DFT results

ωB97M-V//ωB97X-D3(BJ) predicts that loss of neutral OH from RuO(OH)2⁻ to form RuO(OH)⁻ in the gas phase (remark: not checked against measurements; a ground state's spin is unsure) has a dissociation energy at 0 K of 3.87 eV.
ωB97M-V//r2SCAN+rVV10 predicts that hydroxylated anatase TiO2(001) (4.7 terminal OH per nm²) with adsorbed HfI4 (not dissociated, surface concentration 0.78E14 cm-2) (remark: not checked against measurements; the real surface's reconstruction is left out) has an adsorption energy (negative if bound) of -1.82 eV.
harmonic transition-state theory on r2SCAN+rVV10//rev-vdW-DF2 predicts that the loss of one H atom from adsorbed CH2CHC to the Ni(111) surface, leaving CHCHC* and H* (remark: the same calculation in rev-vdW-DF2 missed its lab check on barriers) has a decadic logarithm of the forward rate coefficient in s⁻¹ at 200 °C of 9.9, a decadic logarithm of the forward rate coefficient in s⁻¹ at 300 °C of 10.4, a decadic logarithm of the forward rate coefficient in s⁻¹ at 400 °C of 10.8 and a log10 of the reverse rate constant in s⁻¹ at 300 °C, per site at unit coverages of 8.5.
HSE06 on r2SCAN geometries gives an In atom (bonded to 6 O; 2.78 Å from the defect) at interstitial H (charge +1; as a hydroxyl; nearest metals Zn at 2.3 Å, Ga at 2.4 Å, In at 2.5 Å, In at 2.8 Å and Zn at 3.0 Å) in a-InGaZnO4 obtained at a quenching rate of 3 K ps⁻¹ (remark: such values missed their lab check, which had only other elements; a learned potential made the glass; includes a lasting rearrangement of the glass) a ¹¹⁵In quadrupolar coupling constant C_Q of 173 MHz.
r2SCAN+rVV10 predicts that trimethylaluminum (TMA) on H-terminated Ge(110) (one H per top-layer Ge atom) (not dissociated, surface concentration 0.74E14 cm-2) (remark: not checked against measurements; counts from the monomer, though the vapour can be largely dimers) has an adsorption energy (negative if bound) of -0.48 eV.
r2SCAN+rVV10//rev-vdW-DF2 predicts that SiHBr3 on Si-terminated tetragonal WSi2(112) (remark: the same calculation in rev-vdW-DF2 missed its lab check on binding energies) has an adsorption free energy in the harmonic approximation at 200 °C and 10 Pa of 0.77 eV, an adsorption free energy in the harmonic approximation at 300 °C and 10 Pa of 1.02 eV and an adsorption free energy in the harmonic approximation at 400 °C and 10 Pa of 1.27 eV.
B2GP-PLYP-D3(BJ)//ωB97X-D3(BJ) predicts that the gas-phase dissociative ionization e⁻ + Se(SMe)2 → Se(SMe) + SMe⁺ + 2 e⁻ (remark: not checked against measurements) has a thermochemical threshold E_th(0 K) of 11.21 eV.
RPBE on rescaled PBEsol geometries gives a freestanding 1.06-nm-diameter nanowire oriented along the [111] direction of CoAl (space group Pm-3m) (38 atoms per unit cell, composition Al19Co19) (remark: not checked against measurements) an excess energy with respect to bulk at 0 K of 0.613 eV atom⁻¹ and an energy relative to bulk, normalised to the nominal surface area (T = 0 K) of 2.23 J m⁻².
r2SCAN-D4//ωB97X-D3(BJ) predicts that the gas-phase dissociative ionization e⁻ + AlBr3(PMe3) → AlBr3 + PMe3⁺ + 2 e⁻ (remark: not checked against measurements) has a thermochemical threshold E_th(0 K) of 9.16 eV.
PBEsol gives the polar Pca2₁ phase of Hf0.5Zr0.5O2 with 3.12 cat.% Mg and compensating vacancies on 1.56% of O sites ((111) film, biaxial strain ε = 0%, one quasi-random cation arrangement in a Zr16Hf15MgO63 cell) (remark: not checked against measurements) a lattice parameter a of 5.235 Å, a b-axis lattice constant of 5.041 Å and a c-axis length of 5.065 Å.
HSE06 on r2SCAN+rVV10 geometries gives monoclinic P21/c ZrO2 with Ce replacing 12.5% of the cations, the Ce filling neighbouring cation planes one after another, normal to the polar phase's c axis (fully relaxed Zr28Ce4O64 supercell) (remark: not checked against measurements) a highest occupied level relative to that of the polar Pca2_1 phase, aligned at the anions of -0.07 eV and a CBM relative to the polar Pca21 phase's CBM, anion-aligned of -0.01 eV.
CCSD(T)//ωB97X-D3(BJ) predicts that gas-phase C2H4⁺ formation via e⁻ + AlH3(C2H4) → AlH3 + C2H4⁺ + 2e⁻ (remark: not checked against measurements) has a thermochemical threshold E_th(0 K) of 10.86 eV.
HSE06 predicts that near-interfacial H_i defect in an a-Al2O3/a-SiO2 stack (amorphous SiO2 layer, 3.5 Å away from interface 2, bonded to 1 oxygen when the charge is +1 and to 2 aluminum when it is -1) (remark: one site in one model; not converged with the cell's size; its depth differs with its charge; this method missed its lab check; includes rebonding) has a total mass-weighted displacement, +1/-1 of 16.9 amu^½ Å.
HSE06 on r2SCAN+rVV10 geometries gives the polar Pca2₁ phase of HfO2 with 3.12 cat.% Ba and compensating vacancies on 1.56% of O sites (zero pressure, single Hf31BaO63 SQS realization, uniform (no nucleation or domain walls) switching via Pbcm with through-plane O displacement past the cations) (remark: not checked against measurements) a polarization switching barrier of 185.2 meV per formula unit.
transition-state theory on optB88-vdW//r2SCAN+rVV10 gives the reaction Mo(CO)6 → Mo(CO)5* + CO at a full inhibitor layer of pivalic acid (bound by tBuCOOH + OH* → C5H9O2* + H2O; 3.6 per nm²), less one molecule per cell, on amorphous Al2O3 with 7.2 OH per nm² (1.11 nm² cell, gas at 10 Pa) (remark: not checked against measurements; one patch of a glass that a learned potential made; the slab has a lower form; with estimated vibrations) a log10 of the surface reaction rate constant relative to the adsorbed state, k in s⁻¹, T = 250 °C of -6.4.
rev-vdW-DF2//r2SCAN+rVV10 gives the reaction O-H* + Si2Cl6 → O-Si(SiCl3)Cl2* + HCl (first ligand exchange; SiCl3 = trichlorosilyl) on monoclinic HfO2(001) with a bridging hydroxyl coverage of 7.6 OH/nm² (cell cross-section 1.06 nm² parallel to the surface) (remark: not checked against measurements) a precursor-state adsorption energy before reaction (negative = bound) of -1.79 eV and an E(separated products, best site found) − E(separated reactants) of -1.59 eV.
r2SCAN ΔSCF on r2SCAN+rVV10 geometries gives a surface Rh atom (bonded to 9 Rh, and to C of the adsorbate; level with the adsorbate-free surface's top heavy atom; one of 3 alike) beside reacted ZnMe2 (split into CH3Zn (on Rh) and CH3 (on Rh)) on adsorbate-free Rh(111) (coverage 1.01 × 10¹⁴ cm⁻²) (remark: its lab check passed, but had no case like this; other products may be lower) a Rh 3d5/2 BE (vs. E_F, one-point calibration to experiment) of 306.96 eV, a Rh 3d5/2 core-level shift with respect to the substrate line of -0.26 eV, a Rh 3d5/2 XPS shift due to initial-state effects, measured from the substrate's own peak of -0.32 eV and a Rh 3d5/2 core-level shift from the substrate line (final-state part only) of 0.06 eV.
optB88-vdW//rev-vdW-DF2 gives RuF4* → RuF3* + F* on Ru/Si-terminated RuSi(110) with the CsCl structure (remark: this method puts whole depositions too far uphill) a ΔE of reaction with adsorbates at infinite separation of -0.42 eV.
r2SCAN ΔSCF on r2SCAN+rVV10 geometries predicts that a surface O atom (bonded to H and Si, and to Hf of the adsorbate; 0.7 Å below the adsorbate-free surface's top heavy atom) beside the adsorbed product of the step O-H* + O-Hf(OH)3* → (O)2Hf(OH)2* + H2O (earlier: HfCl4 binds at O-H and loses Cl as HCl, then H2O replaces the grafted group's Cl with OH, releasing HCl (three times)) on am-SiO2 with a surface OH concentration of 4.1 per nm² (coverage 0.69 × 10¹⁴ cm⁻²) (remark: its lab check passed, but had no case like this; one small patch, and a learned potential made the glass; the surface is metastable, as it has a lower form; the product may have lower forms) has an O 1s binding energy (referenced to the vacuum level of the adsorbate-free surface, calibrated to one measured line) of 539.67 eV, an O 1s core-level shift with respect to the substrate line of 1.47 eV, an O 1s XPS shift due to initial-state effects, measured from the substrate's own peak of 1.04 eV and an O 1s core-level shift from the substrate line (final-state part only) of 0.43 eV.
transition-state theory on r2SCAN+rVV10 predicts that the reaction HfCp2Cl2 → Hf(C5H5)2Cl* + Cl* (HfCp2Cl2 = dichlorobis(cyclopentadienyl)hafnium) at a full inhibitor layer of acetylacetone (enol) (bound by Hacac → C5H7O2* + ½ H2; 2.7 per nm²) on clean tungsten (110) surface (1.48 nm² periodic slab, gas held at 10 Pa) (remark: not checked against measurements; a product has no bond to the surface, and might desorb; other bonds change too; the inhibitors move aside, over an unknown barrier; with estimated vibrations) has a decadic logarithm of the reverse reaction rate constant, k in s⁻¹, at 250 °C of 11.5.
ωB97M-V//ωB97X-D3(BJ) predicts that the gas-phase dissociation AlH2F⁺ → AlHF⁺ + H (remark: not checked against measurements) has a dissociation energy at 0 K of 0.23 eV.
optB86b-vdW on r2SCAN geometries predicts that dissolved Ge in CuAl2 (space group I4/mcm) (rich limits set by the pure elements or spontaneous vacancies, ignoring other compounds) (remark: the same calculation in r2SCAN missed its lab check) has a Cu-rich equilibrium activation enthalpy of diffusion via V_Al, with its most stable site as the zero of energy of 1.66 eV and an equilibrium E_a for Al-vacancy-assisted diffusion from the ground-state site, Al-rich of 1.90 eV.
ωB97M-V/SMD//B3LYP-D4 gives the cleavage of the Si–N bond of the silicon nitride cluster model Si(OH)2F-NHSiH3 by H3PO4 in aqueous solution (associative attack at 1 molar etchant, with 3 more water molecules included explicitly) (remark: this method missed its lab check) a Gibbs free energy of the product complex relative to the separated reactants at 25 °C of -27.9 kJ mol⁻¹.
rev-vdW-DF2 with HSE06 band edges gives a carbon substitutional on gallium in GaP (Δμ_i = 0 for all elements, relative to the elemental phases) (remark: not checked against measurements) a formation energy (E_F = E_g/2) of 4.44 eV and a favored charge state for the Fermi level at the gap center of 0.00 e.
r2SCAN predicts that an O atom (bonded to 2 In and 1 Ga; to 3 In and 1 Ga without the defect; 2.23 Å from the defect) at an O vacancy (charge +2; the missing O was bonded to 4 In; nearest metals In at 2.1 Å, In at 2.2 Å, In at 2.6 Å, In at 2.9 Å and In at 3.5 Å) in a-In–Ga–Zn–O with cation ratio In:Ga:Zn = 2:1:1 (remark: not checked against measurements; a learned potential made the glass; without the cell's charged background, about 0.2 eV higher per unit of positive charge; with the core hole its sign may differ) has an initial-state chemical shift of the O 1s binding energy from its mean in the defect-free film of -0.21 eV and an initial-state O 1s core-level binding energy shift relative to the same atom in the defect-free structure of -0.45 eV.
HSE06 gives near-interfacial H_i defect in an a-HfO2/a-InGa3Zn2O8 stack (amorphous HfO2 layer, 3.8 Å away from interface 2, bonded to 1 oxygen when the charge is +1 and to 3 hafnium when it is -1) (remark: one site in one model) a net spin moment, q = 0 of 1 μB, a length of the shortest bond formed by the H atom, with Hf, charge state 0 of 2.272 Å, an IAO partial charge on H (charge state 0) of 0.01 e and a largest Hirshfeld-projected spin on any one atom, an H atom, charge state 0 of 0.40 μB.
rev-vdW-DF2 gives the band of the Al-N stretch of NH bonded to Al and Hf (mixed with the Hf-N stretch of NH bonded to Al and Hf; wag of NH2 bonded to Al and Hf; one mode per cell) at the reacting site after the step N-H* + HfCl4 → N-HfCl3* + HCl on AlN(10-10) with 1 ML NH2 atop surface Al and 1 ML H atop surface N (one per site) (cell covering 0.9 square nanometres) (remark: the product may have lower forms) a mean length of the bonds involved in the stretch of 1.839 Å.
RPBE//r2SCAN+rVV10 predicts that the etch step F2(g) → F (on a further Ge and a further Si) + F (on the site's own Si), with the surface's Ge-Si parted (the first reaction of F2 near the Si-Ge dimer bond of (*Ge)2(*GeF)SiF) on Si0.5Ge0.5(100)-(2×1), with one F on each dimer atom (at a site where one Ge atom starts bonded to F at 1.74, Si at 2.40, Si at 2.41, Si at 2.46 Å, 1.22 nm² cell) (remark: not checked against measurements; one random arrangement of the alloy) has an adsorption energy of the unreacted molecule (negative = exothermic) of 0.20 eV and a reaction energy from the separated reactants to the product of -6.00 eV.
r2SCAN+rVV10 predicts that a free-standing SnO2(110) thin film (rutile, P42/mnm, 3 cation layers) (pristine surface) (remark: not checked against measurements; the k-mesh can miss a band edge) has a mean electron affinity χ of the two faces, referenced to the bulk conduction band minimum of 6.41 eV.
r2SCAN with half a core hole gives an O atom (neighbours Ga at 1.93 Å (which has 5 O), In at 2.13 Å (6 O), In at 2.16 Å (6 O), Zn at 2.31 Å (5 O)) in amorphous In-Ga-Zn oxide (In:Ga:Zn = 3:1:2) (defect-free, quenched sample 1, 1 eV broadening, energy scale calibrated to ZnO's measured peak) (remark: such values missed their lab check; a learned potential made the glass) an O K-edge XANES onset energy at σ = 0.25 Mb of 531.83 eV, a center of gravity of the O K-edge absorption from 528 to 548 eV of 538.36 eV, an O K-edge XAS peak position (1st of 3 peaks) of 535.1 eV, an O K-edge NEXAFS peak energy (2nd peak out of 3) of 537.0 eV and a position of the 3rd of 3 oxygen K-edge X-ray absorption peaks of 539.8 eV.
ωB97M(2)//PBE0-D3(BJ) predicts that the gas-phase reaction Ag(OEt) → AgH + MeCHO (remark: not checked against measurements) has a heat of reaction at 298 K (ΔH, negative if exothermic) of 25.6 kJ mol⁻¹.
r2SCAN predicts that interstitial H in amorphous In-Ga-Zn-O with an In:Ga:Zn atomic ratio of 4:2:3 (model 3 (168 atoms/cell), Fermi level at E_C, reservoir ½H2) (remark: a learned potential made the glass; the activation energy is too high, to judge by measurements; corrected for the glass's own relaxation) has a formation plus migration energy for long-range diffusion, from the lowest-energy site, charge state +1 of -0.11 eV.